compound; space group; functional; distance to the next valence band of its spin [eV]; distance to the valence top of the other spin [eV]
monoclinic Cs2Nd2PaSe6; C2/m; r2SCAN+rVV10; 1.78; 1.79